DFT results

[r2SCAN] La-Rh-Ga compound La4Rh3Ga (Pmm2): electrons per atom (filled shells, La 5d) = 2.1, band centre from the Fermi level (filled shells, La 5d) = -2.06 eV, electrons per atom (filled shells, La 4f) = 0.2, band centre from the Fermi level (filled shells, La 4f) = -1.72 eV, electrons per atom (filled shells, Rh 4d) = 8.4, band centre from the Fermi level (filled shells, Rh 4d) = -2.27 eV